DFT results

[r2SCAN] BaSr3Sc2Ta2O12 (space group Pn-3): magnetic moment per atom = 0.0 μ_B/atom
[r2SCAN] CaH2 (space group P42/mnm): magnetic moment per atom = 0.0 μ_B/atom
[r2SCAN] AlPtTm4 (space group No. 216) (remark: 4f moments left out): magnetic moment per atom = 0.0 μ_B/atom
[r2SCAN] Zr2HfC2 (space group No. 166): magnetic moment per atom = 0.0 μ_B/atom
[r2SCAN] Y5Ge6 (space group No. 65): magnetic moment per atom = 0.0 μ_B/atom
[rev-vdW-DF2] Mo6ZrO20 (space group No. 2): magnetic moment per atom = 0.0 μ_B/atom
[r2SCAN] Mo2WSc3C6 (space group No. 8): magnetic moment per atom = 0.0 μ_B/atom
[PBEsol] PtOsRe6 (space group No. 187): magnetic moment per atom = 0.0 μ_B/atom
[HSEsol] AlZn2CsTe4 (space group No. 13): magnetic moment per atom = 0.0 μ_B/atom
[r2SCAN] hexagonal GeSb2Te4: magnetic moment per atom = 0.0 μ_B/atom
[r2SCAN] NiB12 (space group No. 166): magnetic moment per atom = 0.0 μ_B/atom
[r2SCAN] Ca2CoH6 (space group Fm-3m): magnetic moment per atom = 0.0 μ_B/atom
[r2SCAN] LiSiC2 (space group No. 88): magnetic moment per atom = 0.0 μ_B/atom
[r²SCAN+rVV10] Ta4BeSe4S4 (space group No. 216): magnetic moment per atom = 0.0 μ_B/atom
[HSE06] IrNbSi (space group No. 216): magnetic moment per atom = 0.0 μ_B/atom
[vdW-DF3-opt2] Sn2GeAs2 (space group No. 166): magnetic moment per atom = 0.0 μ_B/atom